scalar-relativistic r2SCAN gives a pair of neutral Ca and Cs atoms in vacuum (lowest-energy state found, classical scattering from the repulsive branch, Ca incident on Cs at rest, as a function of laboratory energy) (remark: not checked against measurements) a −(1/N)(dE/dx)_n at E = 130 eV of 243 eV Å², a −(1/N)(dE/dx)_n at E = 390 eV of 421 eV Å², a −(1/N)(dE/dx)_n at E = 1302 eV of 688 eV Å² and a −(1/N)(dE/dx)_n at E = 3905 eV of 1030 eV Å².

PBEsol predicts that wurtzite-type AlN with yttrium on 8.33% of the cation sites, filling adjoining basal planes sequentially (Al₄₄Y₄N₄₈ cell at its equilibrium lattice parameters) (remark: the same calculation in r2SCAN+rVV10 missed its lab check) has a thickness-mode electromechanical coupling coefficient kt² of 8.6 %.